When the point defect Oᵢ in cubic boron arsenide in F-43m, No. 216 (charge state q = 0) is calculated with DFT-HSE06 (remark: from a small supercell, whose images affect the defect strongly; rough, as an atom is too loosely held to be harmonic), the on-site force constant of O (softest direction) is 1.4 eV/Å², the on-site force constant of O (intermediate direction) is 10.5 eV/Å² and the on-site force constant of O (stiffest direction) is 64.1 eV/Å².

When the point defect Oᵢ in alpha-gallium(III) nitride (charge state +1, 1 unpaired electron) is calculated with DFT-HSE06 (remark: from a small supercell, whose images affect the defect strongly), the on-site force constant of O (softest direction) is 3.0 eV/Å², the on-site force constant of O (intermediate direction) is 15.6 eV/Å² and the on-site force constant of O (stiffest direction) is 47.3 eV/Å².

When rhombohedral indium gallium zinc oxide in R3m, No. 160 (modeled as an ordered structure, oxygen site surrounded by 3 Ga and 1 Zn atoms) is calculated with DFT-HSE06, the on-site force constant of O (softest direction) is 7.2 eV/Å², the on-site force constant of O (intermediate direction) is 18.6 eV/Å² and the on-site force constant of O (stiffest direction) is 18.6 eV/Å².

We ran DFT-HSE06 on the point defect O_As in zinc-blende gallium(III) arsenide in F-43m, No. 216 (q = -1, with off-site relaxation of the oxygen atom) (remark: from a small supercell, whose images affect the defect strongly) and found that its on-site force constant of O (softest direction) is 2.8 eV/Å², its on-site force constant of O (intermediate direction) is 10.6 eV/Å² and its on-site force constant of O (stiffest direction) is 15.6 eV/Å².